Simulation summary

PBE gives hcp copper a cell parameter a of 2.558 Å, a c of 4.237 Å, a ρ of 8.790 g/cc and an average nearest-neighbor distance of 2.558 Å. Experimentally, Cu (fcc, Fm-3m) has a density of 8.9 g/cm³.

rev-vdW-DF2 gives monoclinic Ge<sub>4</sub>SSe<sub>2</sub>Te (Pm, no. 6) (+3% uniaxial strain along [010]) a cell parameter a of 4.342 Å, a unit-cell edge length b of 4.036 Å, a c of 11.07 Å, a ρ of 5.205 g/cc, an average nearest-neighbor distance of 2.565 Å and a shortest Ge–neighbor distance in the first coordination shell of 2.419 Å.

PBE predicts that alpha-aluminum fluoride (R-3c, no. 167) has a cell parameter a of 5.053 Å, a c of 12.61 Å, a ρ of 3.000 g/cc and an average nearest-neighbor distance of 1.822 Å. As measured, it has a = 4.925, c = 12.448 Å (VF3 type) and a density of 3.1 g/cm³ (trigonal).

PBEsol gives Mg2ZnO3 (P-3m1) (-0.5% uniaxial strain along [0001]) a cell parameter a of 3.000 Å, a c of 7.272 Å, a ρ of 4.747 g/cc, an average nearest-neighbor distance of 2.104 Å, a shortest O–neighbor distance in the first coordination shell of 2.095 Å and a distance from oxygen to the furthest atom in its first coordination sphere of 2.136 Å.